Computed values

## Si3H, neutral H vacancy in a sheet, 32-atom cell
HSE06@PBE results
electron affinity: 3.99 eV

## (001)-oriented TiGe2O6 surface (#5), 11.6 Å film
r2SCAN+rVV10 results
electron affinity: 4.65 eV

## (010)-oriented HfSiO4 surface (#65), 9.8 Å film
PBEsol results
electron affinity: 5.82 eV

## (100)-oriented Y2Si3N4O3 surface (#113), 7.6 Å film
WC results
electron affinity: 2.92 eV

## indium gallium aluminum arsenide InGaAlAs3 (#156), (11-20) slab, 10.3 Å film
HSEsol results
electron affinity: 4.16 eV

## chalcopyrite MgSiAs2 (I-42d), (110) surface, 8.4 Å film
revPBE+D3(BJ) results
electron affinity: 4.00 eV

## Sb2STe2 (#160), free-standing 2D crystal, 3 layers
PBE+D3(BJ) results
remark: doubtful
electron affinity: 3.94 eV

## ordered W0.5Mo0.5O2, free-standing 2D crystal
PBEsol+U results
electron affinity: 5.53 eV

## Hf-Ti-Ni-Sn compound HfTiNi2Sn2 (#31), (110) slab, 11.5 Å film
r2SCAN results
electron affinity: 4.07 eV

## Pb3SnSeTe3 (P4/mmm), (110) surface, 16.1 Å film
PBE results
electron affinity: 4.00 eV

## hexagonal diamond Si (P63/mmc), (11-20) surface, 7.7 Å film, hydrogen-capped
PW91 results
electron affinity: 3.26 eV

## Nb2SeS3Br4 (#8), free-standing 2D crystal, 2 layers
r2SCAN+rVV10 results
electron affinity: 4.24 eV

## (11-20)-oriented ordered In0.4Al0.6As surface (#160), 8.3 Å film
PBEsol results
electron affinity: 4.14 eV

## Bi2SeTe2 (#160), free-standing 2D crystal, 1 layer
rev-vdW-DF2 results
remark: doubtful
electron affinity: 5.02 eV

## (11-20)-oriented ordered Mg0.5Zn0.5O surface (#166), 9.0 Å film
PBE results
electron affinity: 3.35 eV

## Sb2Se2Te (#160), free-standing 2D crystal, 3 layers
r2SCAN+D3(BJ) results
remark: doubtful
electron affinity: 5.49 eV